Computed values

We ran LDA on FeMn₃Si₄ [R3, rhombohedral] (under +1.5% shear between [0001] and [11-20]) and found that its electronic density of states near the Fermi level (within about 0.2 eV) is 1.016 states/eV per atom, its ΔE vs. the undeformed cell is 1.062 meV atom⁻¹ and its shear stress τ is 2.094 GPa.
We ran PW91 on a 2D sheet of GaCuSSe and found that its electronic density of states near the Fermi level (within about 0.2 eV) is 0.641 states/eV per atom.
We ran LDA on CdZnSeTe [R3m] (on the lattice of PbZnSeTe) and found that its electronic density of states near the Fermi level (within about 0.2 eV) is 0.411 states/eV per atom and its average vF is 4.242 10⁵ m/s.
We ran r2SCAN on CrB-type strontium monosilicide [Cmcm, orthorhombic] (biaxially strained by +2.4% in the (100) plane) and found that its electronic density of states near the Fermi level (within about 0.2 eV) is 0.310 states/eV per atom.
When a 2D sheet of ReMoNb₂SeS₇ (isotropic in-plane strain of +1.5%) is calculated with revPBE, the electronic density of states near the Fermi level (within about 0.2 eV) is 0.267 states/eV per atom.
We ran PBE+D3(BJ) on ZrSe₂ (zirconium diselenide) [Fm-3m, cubic] (remark: doubtful) and found that its electronic density of states near the Fermi level (within about 0.2 eV) is 0.477 states/eV per atom.
When Mo₂TiHfC₄ [C2/m, monoclinic] is calculated with PBE, the electronic density of states near the Fermi level (within about 0.2 eV) is 0.338 states/eV per atom.
When CoHfGe₂Si₂ [R3m, rhombohedral] is calculated with r2SCAN, the electronic density of states near the Fermi level (within about 0.2 eV) is 0.260 states/eV per atom.
When cubic perovskite NbSrO₃ (uniaxially strained by +1% along [001]) is calculated with PBEsol (remark: doubtful), the electronic density of states near the Fermi level (within about 0.2 eV) is 0.237 states/eV per atom.
When AuCd-type IrMo (uniaxially strained by +2% along [010]) is calculated with LDA, the electronic density of states near the Fermi level (within about 0.2 eV) is 0.693 states/eV per atom and the average vF is 5.527 10⁵ m/s.
When MoW [R-3m, rhombohedral] (cell parameters taken from NbMo) is calculated with WC, the electronic density of states near the Fermi level (within about 0.2 eV) is 0.756 states/eV per atom and the average vF is 7.024 10⁵ m/s.
We ran PBE on GeZrS₃O [Amm2, orthorhombic] and found that its electronic density of states near the Fermi level (within about 0.2 eV) is 0.237 states/eV per atom.
We ran LDA on CoP4 [Immm] and found that its electronic density of states near the Fermi level (within about 0.2 eV) is 0.488 states/eV per atom.
We ran PBE on ZrNbCN [R3m] (+2% biaxial strain in the (0001) plane) and found that its electronic density of states near the Fermi level (within about 0.2 eV) is 0.360 states/eV per atom, its average vF is 6.348 10⁵ m/s, its ΔE vs. the undeformed cell is 14.07 meV atom⁻¹ and its average in-plane stress (σxx + σyy)/2 (tensile > 0) is 9.577 GPa.
We ran PBEsol on TaBiBa₂O₆ [P4/mmm, tetragonal] (at a pressure of 5 GPa) (remark: doubtful) and found that its electronic density of states near the Fermi level (within about 0.2 eV) is 0.106 states/eV per atom.
When NiCu [P4/mmm] (on the lattice of AuCu) is calculated with PW91 (remark: doubtful: it relaxed to a cell whose proportions differ from the given one's by over 8%), the electronic density of states near the Fermi level (within about 0.2 eV) is 1.553 states/eV per atom, the average vF is 2.081 10⁵ m/s, the spin polarization around the Fermi energy is -70.97 % and the largest single-site spin moment (m_max) is 0.404 μB.
We ran PBE on NiCrTe₂ [P-3m1, trigonal] (uniaxially strained by +1.5% along [11-20]) and found that its electronic density of states near the Fermi level (within about 0.2 eV) is 0.652 states/eV per atom, its average vF is 3.876 10⁵ m/s, its spin polarization around the Fermi energy is 34.53 %, its largest single-site spin moment (m_max) is 2.666 μB, its ΔE vs. the undeformed cell is 1.257 meV atom⁻¹ and its uniaxial stress σ (positive in tension) is 1.097 GPa.
When VTaTe4 [P2/m] is calculated with TPSS, the electronic density of states near the Fermi level (within about 0.2 eV) is 0.501 states/eV per atom, the spin polarization around the Fermi energy is 15.64 % and the largest single-site spin moment (m_max) is 1.415 μB.
When PbGe₄ [I-4m2, tetragonal] (biaxially strained by +3.6% in the (001) plane) is calculated with r2SCAN, the electronic density of states near the Fermi level (within about 0.2 eV) is 0.092 states/eV per atom.
We ran PBE on Ti₂ZrHfN₄ [Pmmm, orthorhombic] (+1.6% (010) biaxial strain, out-of-plane dimension fixed) and found that its electronic density of states near the Fermi level (within about 0.2 eV) is 0.437 states/eV per atom, its ΔE vs. the undeformed cell is 10.39 meV atom⁻¹ and its average in-plane stress (σxx + σyy)/2 (tensile > 0) is 9.362 GPa.
We ran r2SCAN on Fe [Im-3m] (+0.8% biaxial strain in the (001) plane) and found that its electronic density of states near the Fermi level (within about 0.2 eV) is 0.828 states/eV per atom, its average vF is 3.997 10⁵ m/s, its spin polarization around the Fermi energy is -20.47 % and its largest single-site spin moment (m_max) is 2.490 μB. Experiment gives unstrained Fe (Im-3m) an ordered moment of 2.18 μB (for Fe, net of 3d and 4s parts, neutron diffraction).
When MoW₄N₅ [Amm2, orthorhombic] (uniaxially strained by +1% along [010]) is calculated with PBEsol, the electronic density of states near the Fermi level (within about 0.2 eV) is 0.528 states/eV per atom.
We ran r2SCAN on C54-titanium disilicide (at a pressure of 6 GPa) and found that its electronic density of states near the Fermi level (within about 0.2 eV) is 0.332 states/eV per atom.
When Co₃Mo₃Ta₂ [Amm2, orthorhombic] is calculated with PBEsol, the electronic density of states near the Fermi level (within about 0.2 eV) is 1.276 states/eV per atom.
We ran r2SCAN on Ti₃HfSi₂Ge₂ [Pm, monoclinic] (uniaxially strained by +1% along [100]) and found that its electronic density of states near the Fermi level (within about 0.2 eV) is 0.259 states/eV per atom.
We ran PBE on HfZrB2 [Pmc21] and found that its electronic density of states near the Fermi level (within about 0.2 eV) is 0.541 states/eV per atom.
We ran PBEsol on Ru₄GeSi₃ [Pm, monoclinic] and found that its electronic density of states near the Fermi level (within about 0.2 eV) is 0.673 states/eV per atom.
We ran r2SCAN on A15 vanadium-gallium [Pm-3n, cubic] and found that its electronic density of states near the Fermi level (within about 0.2 eV) is 1.719 states/eV per atom.
We ran PBE on NiPtCoMn [Pmmm, orthorhombic] (biaxially strained by -2.25% in the (100) plane) and found that its electronic density of states near the Fermi level (within about 0.2 eV) is 1.046 states/eV per atom, its average vF is 2.662 10⁵ m/s, its spin polarization around the Fermi energy is 31.26 % and its largest single-site spin moment (m_max) is 2.850 μB.
When Ti₄CN₃ [Pmmm, orthorhombic] (biaxially strained by +4.5% in the (001) plane) is calculated with LDA, the electronic density of states near the Fermi level (within about 0.2 eV) is 0.392 states/eV per atom.
We ran PBE on alpha-tungsten diphosphide and found that its electronic density of states near the Fermi level (within about 0.2 eV) is 0.273 states/eV per atom.
We ran r2SCAN on PtPdSi2 [Pmn21] and found that its electronic density of states near the Fermi level (within about 0.2 eV) is 0.212 states/eV per atom.